Calculated properties

Crystal & Space group & Case & Theory & Remark & Absolute Seebeck coefficient S(T = 900 K) at doping level N = 1e+18 cm⁻³ [μV K⁻¹] & Absolute Seebeck coefficient S(T = 900 K) at doping level N = 1e+19 cm⁻³ [μV K⁻¹] & Absolute Seebeck coefficient S(T = 900 K) at doping level N = 1e+20 cm⁻³ [μV K⁻¹] & Absolute Seebeck coefficient S(T = 900 K) at doping level N = 1e+21 cm⁻³ [μV K⁻¹] \\
\hline
AgP3Se6 & C2 & holes & r2SCAN+SOC & The undoped crystal's own electrons and holes change the coefficient by 10 μV/K or more up to 10¹⁸ per cm³ at 900 K, and the second set's often at heavier doping and lower temperature too. Those values hang on the gap, and on giving electrons and holes the same relaxation time. r2SCAN usually makes a gap too narrow. HSE06 gives these bands a gap of 1.38 eV & 574 & 452 & 264 & 114 \\
hexagonal B4 Hf1 Ir3 & P6$_{3}$/m, No. 176 & hole carriers & HSE06+SOC & - & 2 & 2 & 1 & -5 \\
PbZrO3 & Cm & holes & HSE06+SOC & - & 689 & 492 & 301 & 140 \\
monoclinic bismuth triselenide & P2$_{1}$/m, No. 11 & n-type carriers & HSE06+SOC & - & -252 & -338 & -188 & -51 \\